Computed values

Calculations on SbAs₃Te₆ (space group P2₁/m) ((001)-plane biaxial strain: +1.2%) with r²SCAN yield a theoretical smallest direct gap of 0.582 eV.
Calculations on CaAuHg₃ (space group I4mm) (lattice fixed to that of CaAuZn₃) with vdW-DF3-opt2 yield a theoretical band gap of 0.00 eV.
Calculations on LaB₄C₄ (space group P6̄m2) ((0001)-plane biaxial strain: -1.2%) with PET-MAD-S 1.6 (machine-learned potential) yield an energy relative to the unstrained cell of 5.832 meV/atom and a mean in-plane stress, positive in tension of -6.149 GPa.
Calculations on TlGaTe2 (space group I4/mcm) with r²SCAN yield an elastic constant C33 of 67.50 GPa, an elastic constant C44 of 14.89 GPa, a Poisson's ratio (Hill average) of 0.261, a longitudinal speed of sound in a polycrystal of 2.534 km/s, a transverse speed of sound in a polycrystal of 1.441 km/s and an elastic Debye temperature of 150.6 K. Experimentally, it has a Debye temperature of 155 K (TlSe type).
Calculations on NiWO4 (space group P2/c) (+4.5% uniaxial strain along [010], other dimensions held) with PBEsol (remark: doubtful: two programs disagree under PBEsol) yield a theoretical band gap of 0.49 eV. As measured, unstrained NiWO4 (wolframite, P2/c) has a band gap of 2.97 eV.
Calculations on LaCu₂BiO₂S₂ (space group Cmm2) with r²SCAN yield a volume of 16.5 Å³ per atom.
Calculations on WSn₂S₅Se (space group Cm) with vdW-DF-cx (remark: doubtful: it includes the strain energy of another functional's geometry) yield a formation energy of -0.53 eV per atom.
Calculations on Ba₂PtCu (space group R3m) with PET-OMat-S (machine-learned potential) yield a volume of 37.6 Å³ per atom.